Simulation summary

Crystal  Space group  Case  Functional  Remark  Result  lab value
1T'-TaTe2  C2/m  Bi-for-Te substitution (Bi(Te)) (site 3 of 3), 1 of 18 replaced  r2SCAN-L  -  mean density of states in a window of roughly ±0.4 eV centred on E_F 0.448 states/eV per atom  -
Ag6InSb  P4/mmm  neutral In interstitial, 32-atom cell, from the pure elements  r2SCAN  -  energy of formation 2.03 eV  -
Pt3 Ti2  Cmcm  -  PET-MAD-S 1.6 (machine-learned potential)  without LO-TO splitting  highest phonon wavenumber at q = 0 (without LO–TO splitting) 277 cm⁻¹  -
Ca3 Sn1  P63/mmc  -  PET-MAD-S 1.6 (machine-learned potential)  -  bulk modulus B_0 30 GPa  -
Cu4 Ni5  I4/mmm  -  PBEsol  -  mean density of states in a window of roughly ±0.2 eV centred on E_F 1.324 states/eV per atom; spin polarization near E_F -20.46 %; Hill-averaged shear modulus G_H 80.20 GPa; Hill-averaged Young's modulus 212.4 GPa; elastic tensor component C11 340.3 GPa; elastic tensor component C12 96.21 GPa  -
Al5 Co2 Ti4  P2/m  -  PBEsol  -  bulk modulus B_0 126 GPa  -
Al4 Au1 Sc5  P4/mmm  (110) face, slab thickness = 9.5 Å  r2SCAN+SOC  doubtful: it includes the strain energy of another functional's geometry  surface energy γ 1.34 J/m²  -
AuZn  P213  (001) surface, 7.5 Å film  PBEsol  -  work function 4.77 eV  -
O1 S2 W1  P4/mmm  -  r2SCAN  -  mass density 5.267 g/cc; average nearest-neighbor distance 2.118 Å; average nearest-neighbor distance around O (CN = 2) 1.892 Å; average nearest-neighbor distance around S (CN = 2) 2.345 Å  -
Cu1 Sn2  Fm-3m  Pb-for-Sn substitution (Pb(Sn)), 1 of 16 replaced  mTASK  doubtful  mean density of states in a window of roughly ±0.4 eV centred on E_F 0.422 states/eV per atom  -
Al4 Ga3 Sr2 Zn1  P-4m2  Au-for-Ga substitution (Au(Ga)) (4-fold site), 1 of 12 replaced  TM  doubtful: it includes the strain energy of another functional's geometry  substitutional energy -0.45 eV  -
kyanite (Al2SiO5)  P-1  Cu-for-Si substitution (Cu(Si)) (site 2 of 2), 1 of 8 replaced  r2SCAN  doubtful: the cell isn't fully relaxed  calculated widest DOS gap near the Fermi level E_F 5.216 eV; calculated ε(lowest unoccupied) − ε(highest occupied) 0.618 eV  undoped Al2SiO5 (kyanite, P-1): band gap 9.4 eV (300 K, normal-incidence specular reflectance)